Simulation summary

When intact adsorbed HfCp2Me2 on Ru(0001), with a quarter layer of O in hcp hollows (2×2) (coverage 0.99 per nm²) is calculated with r²SCAN on r²SCAN+rVV10 geometries (remark: at best metastable, as a reacted form is lower), the work function Φ of the adsorbate/substrate system is 3.42 eV.

When reacted Sn(NMe2)4 (split into C4H12N2Sn (on Mo) and 2 × C2H6N (on Mo)) on bare Mo(110) (coverage 0.89 per nm²) is calculated with r²SCAN on r²SCAN+rVV10 geometries (remark: other products may be lower), the work function Φ of the adsorbate/substrate system is 3.25 eV.